Calculated properties

formula & symmetry & method & remark & result \\
\hline
Ca2NiTa2O8 & C2/c & r2SCAN+U & - & average on-site plus induced spin moment μ_s per Ni 2 Bohr magnetons \\
Na2Ba6Mn2Ta2O17 & P-3m1 & r2SCAN+U & - & average on-site plus induced spin moment μ_s per Mn 2 Bohr magnetons \\
RuI2Cl2 & Cmmm & r2SCAN & - & average on-site plus induced spin moment μ_s per Ru 0.77 Bohr magnetons \\
Ti2AuIn & P4/mmm & r2SCAN & - & average on-site plus induced spin moment μ_s per Ti 1.03 Bohr magnetons \\
TiCo2Ga5 & I4/mmm & r2SCAN & - & average on-site plus induced spin moment μ_s per Co 0.32 Bohr magnetons \\
Hf2ZrMn & Cmcm & r2SCAN & With all its spins parallel, the crystal lies 21 meV per spin above this order in r2SCAN, which is far less than in the model. So its spins don't follow the model, and none of these values can be relied on & average on-site plus induced spin moment μ_s per Mn 2.78 Bohr magnetons \\
CrF5 & Pnma & r2SCAN+U+rVV10 & - & average on-site plus induced spin moment μ_s per Cr 1 Bohr magnetons \\
Rb3Mn4F12 & Im-3m & r2SCAN & - & average on-site plus induced spin moment μ_s per Mn 4.74 Bohr magnetons \\
Sr2BiFeO6 & I4/m & r2SCAN & - & average on-site plus induced spin moment μ_s per Fe 4.78 Bohr magnetons \\
LaPtCrO6 & P-31c & r2SCAN & - & average on-site plus induced spin moment μ_s per Cr 1 Bohr magnetons \\
FeScIrO6 & P-31c & r2SCAN & - & average on-site plus induced spin moment μ_s per Fe 4.51 Bohr magnetons; average on-site plus induced spin moment μ_s per Ir 2.51 Bohr magnetons \\
Rb2CrI4 & I4/mmm & r2SCAN & - & average on-site plus induced spin moment μ_s per Cr 4 Bohr magnetons \\
GdYCBr2 & P3m1 & r2SCAN+rVV10 & - & average on-site plus induced spin moment μ_s per Gd 7 Bohr magnetons \\
Zr5MnRu4 & P4/mmm & r2SCAN & - & average on-site plus induced spin moment μ_s per Mn 2.26 Bohr magnetons \\
BaFe2Se4 & I4/m & r2SCAN & - & average on-site plus induced spin moment μ_s per Fe 3.98 Bohr magnetons \\
VO(SeO4) & C2/c & r2SCAN & - & average on-site plus induced spin moment μ_s per V 1 Bohr magnetons \\
Sr2YCu2CoO7 & Fmmm & r2SCAN & - & average on-site plus induced spin moment μ_s per Cu 0.63 Bohr magnetons; average on-site plus induced spin moment μ_s per Co 3.95 Bohr magnetons \\
Rb4CuSi2O7 & P-1 & r2SCAN+U & - & average on-site plus induced spin moment μ_s per Cu 1 Bohr magnetons \\
NiCo2F6 & P4_2/mnm & r2SCAN+U & - & average on-site plus induced spin moment μ_s per Ni 2 Bohr magnetons; average on-site plus induced spin moment μ_s per Co 3 Bohr magnetons \\
Cs2CoMnS4 & Fddd & r2SCAN & - & average on-site plus induced spin moment μ_s per Co 3.3 Bohr magnetons; average on-site plus induced spin moment μ_s per Mn 3.3 Bohr magnetons \\
C10H8MnN14 & P-1 & r2SCAN & - & average on-site plus induced spin moment μ_s per Mn 4.95 Bohr magnetons \\
Cr2CoRu & Pmmm & r2SCAN & - & average on-site plus induced spin moment μ_s per Co 2.54 Bohr magnetons \\
Sr2CaOsO6 & P2_1/c & r2SCAN & - & average on-site plus induced spin moment μ_s per Os 2 Bohr magnetons \\
RbRu2O8 & R-3m & r2SCAN & - & average on-site plus induced spin moment μ_s per Ru 0.50 Bohr magnetons \\
AlWO4 & P2_1/c & r2SCAN+U & - & average on-site plus induced spin moment μ_s per W 1 Bohr magnetons \\
V2Te2O7F2 & P-1 & r2SCAN+U+rVV10 & - & average on-site plus induced spin moment μ_s per V 1 Bohr magnetons \\
KRuCl6 & R-3 & r2SCAN+rVV10 & - & average on-site plus induced spin moment μ_s per Ru 3 Bohr magnetons \\
KNaMnI4 & P2_1/m & r2SCAN+U+rVV10 & - & average on-site plus induced spin moment μ_s per Mn 5 Bohr magnetons \\
Mg2GaCr3S8 & R-3m & r2SCAN & - & average on-site plus induced spin moment μ_s per Cr 3 Bohr magnetons \\
KGd2CuSe4 & Cmcm & r2SCAN+rVV10 & - & average on-site plus induced spin moment μ_s per Gd 7 Bohr magnetons \\
Ba2GdPaO6 & C2/m & r2SCAN & - & average on-site plus induced spin moment μ_s per Gd 7 Bohr magnetons \\
KFe2S3 & Cmcm & r2SCAN & - & average on-site plus induced spin moment μ_s per Fe 3.69 Bohr magnetons \\